First-principles data

Compound; Symmetry; Functional; Magnetic moment [μB per atom]
ScTaC2; P4/mmm; DFT-r2SCAN; 0.00
La(CN2)F; #47; DFT-HSE06; 0.00
InNbF6; #148; r2SCAN+rVV10; 0.00
CsMgI3; #194; DFT-r2SCAN; 0.00